DFT results

formula; space group; case; method; remark; result
a-In–Ga–Zn–O with cation ratio In:Ga:Zn = 2:2:1; -; O atom (bonded to 2 In and 1 Zn at 1.91 to 2.07 Å), quenched sample no. 5, free of defects; LAK on r2SCAN geometries; "such values missed their lab check; a learned potential made the glass; the sign means little, as η is near 1"; ¹⁷O C_Q 3.72 MHz
adsorbed CH3C(CH2)OH on Rh(211); -; -; optB88-vdW//rev-vdW-DF2; the same calculation in rev-vdW-DF2 missed its lab check; "adsorption energy, with more negative values meaning stronger binding -1.79 eV; ΔE_form with CH4, H2O and H2 gases as the energy reference 1.52 eV"
O-site vacancy in the amorphous phase of In2O3; -; EF at CBM, ½O2 as reference state, 180-atom structure no. 6; HSE06; "a learned potential made the glass; not checked against measurements"; E_form (q = 0, most stable site) 2.42 eV
a-In–Ga–Zn–O with cation ratio In:Ga:Zn = 2:1:2; -; "In atom (bonded to 5 O; 3.91 Å from the defect) at interstitial H (charge -1; as H on metal; nearest metals Zn at 1.7 Å, Zn at 1.7 Å, In at 2.7 Å, In at 3.2 Å and Zn at 3.4 Å)"; HSE06 on r2SCAN geometries; "such values missed their lab check, which had only other elements; a learned potential made the glass; usually not the lowest form at this charge"; ¹¹⁵In quadrupole coupling C_Q (eQV_zz/h) 313 MHz
gas-phase ligand exchange MoH2Cp2 + SiH2Cl2 → MoHCp2Cl + SiH3Cl; -; -; transition-state theory with Eckart tunneling on PBE0-D3(BJ)//ωB97X-D3(BJ); not checked against measurements; "log10 of the high-pressure-limit rate constant (cm³ molecule⁻¹ s⁻¹) at 100 °C -32.0; log10 of the high-pressure-limit rate constant (cm³ molecule⁻¹ s⁻¹) at 200 °C -28.3; log10 of the high-pressure-limit rate constant (cm³ molecule⁻¹ s⁻¹) at 300 °C -25.9; log10 of the high-pressure-limit rate constant (cm³ molecule⁻¹ s⁻¹) at 400 °C -24.1"
amorphous InGaZnO4 surface at a coverage of 6.9 OH per nm²; -; "F atom (bonded to Ga of the surface; accepting an H bond from O) of reacted F2 (split into F (on Ga and Zn) and F (on Ga)), at a coverage of 0.86/nm²"; PBEsol ΔSCF on r2SCAN+rVV10 geometries; "its lab check passed, but had no case like this; one small patch, and a learned potential made the glass; the surface is metastable, as it has a lower form; other products may be lower"; EB(F 1s) (adsorbate-free surface E_vac = 0, calibrated to one experimental line) 688.86 eV
aqueous cleavage of the In-N bond of [In(OH)3-NH2]⁻ (a cluster model of InN in an alkali) by acid hydrolysis with H3O⁺; -; with 3 extra water molecules treated explicitly, 1 mol L⁻¹ etchant, via hydrolysis; ωB97M-V/SMD//B3LYP-D4; "this method missed its lab check; the change with temperature is unreliable; the metal has fewer neighbors than in many solids, so may react far more easily than its film; the metal may hold too few waters; ωB97M-V's barriers on metals are below measured ones"; "maximum Gibbs energy rise from the reactants or any minimum to a later transition state at 80 °C 45.1 kJ mol⁻¹; base-10 logarithm of the per-bond Eyring rate in s⁻¹ at 80 °C and an etchant concentration of 1 mol L⁻¹ 6.2; maximum Gibbs energy rise from the reactants or any minimum to a later transition state at 160 °C 45.3 kJ mol⁻¹; base-10 logarithm of the per-bond Eyring rate in s⁻¹ at 160 °C and an etchant concentration of 1 mol L⁻¹ 7.5"
hydrolysis of the Si–O bond in the SiO2 cluster model Si(OH)F2-OSi(OH)3 by H2O in aqueous solution; -; 3 additional explicit water molecules, pure water, associative mechanism; LC-ωPBE-D3(BJ)/SMD//B3LYP-D4; this method missed its lab check; "maximum Gibbs energy rise from the reactants or any minimum to a later transition state at 25 °C 42.3 kJ mol⁻¹; log10 of the per-bond transition state theory rate in s⁻¹ at 25 °C in pure H2O 5.4"
a-In–Ga–Zn–O with cation ratio In:Ga:Zn = 1:2:1; -; "In atom (with a share of the trapped electrons; neighbours O at 2.15, 2.15 and 2.15 Å; nearest metal Ga at 2.67 Å; 2.5 Å from the defect) at interstitial H (charge -1; as a hydroxyl; nearest metals Ga at 2.4 Å, In at 2.5 Å, Ga at 3.0 Å, In at 3.3 Å and Ga at 3.3 Å)"; r2SCAN ΔSCF; "not checked against measurements; a learned potential made the glass; metals trap two of the electrons, and in HSE06 such forms are almost never as stable as charge +1; includes a lasting rearrangement of the glass; without the cell's charged background, about 0.2 eV higher per unit of positive charge"; In 3d chemical shift in binding energy, referenced to the average of all In sites in the defect-free film -0.06 eV
the gas-phase ion-pair formation e⁻ + SiMe2(tBu) → SiMe(tBu)⁺ + CH3⁻ + e⁻; -; -; B2GP-PLYP-D3(BJ)//ωB97X-D3(BJ); not checked against measurements; thermodynamic energy threshold E_thr at 0 K 10.11 eV
gas-phase dissociation NiCp → Ni + Cp; -; -; r2SCAN-D4//ωB97X-D3(BJ); "not checked against measurements; an electronic state is unsure"; bond cleavage energy at 0 K 2.75 eV
Pca2₁ ZrO2 with 6.25% Gd on cation sites, compensated by vacancies on 1.56% of O sites; -; uniform switching through the tetragonal structure, (001) film, ε_biax = +1%, one quasirandom Zr30Gd2O63 cell; LDA; not checked against measurements; "polarization reversal barrier 26.8 meV per formula unit; energy offset of the reversed-polarization state from the starting state, without dopant migration 14.2 meV per formula unit; spontaneous polarization Ps (half the switched charge along c) 47.8 μC/cm2"
AuAl2; Fm-3m; F trapped at a vacancy of Al, F next to 1 Al, including the vacancy's formation, F taken from F2 gas, removed Al referred to the pure element; PBEsol on rescaled r2SCAN geometries; not checked against measurements; E_sol (no ZPE) -0.61 eV
interstitial H in a non-crystalline In-Ga-Zn mixed oxide (In:Ga:Zn = 1:4:1 by moles of metal); -; charge -1, hydroxyl O bonded to Ga at 2.08 and 2.12 Å and In at 2.28 Å, next O at 2.6 Å from H; r²SCAN; "a learned potential made the glass; this method's wavenumbers just missed their lab check"; "O-H stretching frequency in the harmonic approximation 3628 cm⁻¹; oxygen–hydrogen bond length 0.974 Å; Bader net charge on hydrogen 0.58 e"
Si; Fd-3m, cubic; shear plane (110), shear direction [1-10], remaining stresses zero; r²SCAN; not checked against measurements; engineering shear strain at peak shear stress 35 %
elementary step *AlCl → *Al + *Cl on Ru(0001); -; -; rev-vdW-DF2; this method puts whole depositions too far uphill; surface reaction energy ΔE, each adsorbate in its own cell 0.09 eV
a-In–Ga–Zn–O with cation ratio In:Ga:Zn = 2:1:1; -; Ga atom (bonded to 4 O at 1.80 to 1.91 Å) (the higher in coupling of 2 such), quenched sample no. 1, free of defects; HSE06 on r2SCAN geometries; "such values missed their lab check; a learned potential made the glass"; ⁷¹Ga NMR quadrupolar coupling parameter C_Q 19.9 MHz
reaction Cu(cod)* → Cu(cyclo[CH2CH2CHCHCH2CHCHCH])* + H* on Cu(111); -; cod: 1,5-cyclooctadiene; harmonic transition-state theory on RPBE//rev-vdW-DF2; the barrier may be too low, as DFT didn't follow the whole path; "log10 of the forward rate constant in s⁻¹ at 200 °C -1.5; log10 of the forward rate constant in s⁻¹ at 300 °C 1.0; log10 of the forward rate constant in s⁻¹ at 400 °C 2.8; log10 of the reverse rate constant in s⁻¹ at 300 °C, per site at unit coverages 8.4"
monoclinic HfO2; P21/c, monoclinic; (F_O + F_O) complex, charge -1, spin 1/2, on the O site with 3 Hf at a mean 2.08 Å and the O site with 3 Hf at a mean 2.08 Å, about C1 symmetry, nucleus: Hf with 7 O at 2.07 to 2.24 Å, 3.34 Å from the atom with the most spin; r2SCAN on HSE06 geometries; "hardly checked against measurements for such a metal; the orbital term is left out, and may be large; the isotropic part lacks core polarization"; "isotropic hyperfine coupling constant of ¹⁷⁷Hf 12.2 MHz; axial hyperfine constant b of hafnium-177 with A∥ = a + 2b 1.53 MHz"
methylated amorphous SiO2 (a model of SiOCH), with 2.8 Si-CH3 and 1.4 OH per nm²; -; "reaction O-H* + Ru(chd)(CO)3 → O-Ru(CO)3(chd·H)* (Ru(chd)(CO)3 = tricarbonyl(1,3-cyclohexadiene)ruthenium) at a full inhibitor layer of (dimethylamino)trimethylsilane (bound by SiMe3(NMe2) + H* → SiC3H9* + C2H7N; 0.7 per nm²), 1.45 nm² cell, gas at 10 Pa"; transition-state theory on optB88-vdW//r2SCAN+rVV10; "not checked against measurements; from a constrained structure, not a true saddle; one patch of a glass that a learned potential made; the slab may have a lower form; with estimated vibrations"; common logarithm of the forward reaction rate coefficient (per second, from the adsorbed state) at 250 °C -26.2
gaseous Hf(NMe2)3(OAc); -; -; PBE0-D3(BJ); -; "magnitude of the dipole moment 0.89 D; energy of the highest-lying occupied molecular orbital -5.74 eV; calculated HOMO/LUMO gap, ΔEH-L 5.43 eV; ZPE correction to the electronic energy 776.5 kJ mol⁻¹; standard molar entropy S°_m(298 K) 633 J/(mol K); harmonic ν̃ of the most intense IR band 1535 cm⁻¹"
beta-Si3N4; -; Si_i, in the q = +2 charge state; r²SCAN; such values missed their lab check; initial-state N 1s core-level binding energy shift relative to the pristine crystal for an atom 3.1 Å from the defect center 1.24 eV
gas-phase dissociative ionization e⁻ + ZrMeF2 → ZrMeF⁺ + F + 2 e⁻; -; -; PBE0-D3(BJ)//ωB97X-D3(BJ); not checked against measurements; thermodynamic energy threshold E_thr at 0 K 13.45 eV
gaseous Ti(NEt2); -; name: (diethylamido)titanium; r2SCAN-D4//ωB97X-D3(BJ); not checked against measurements; vertical photodetachment energy of the anion 0.52 eV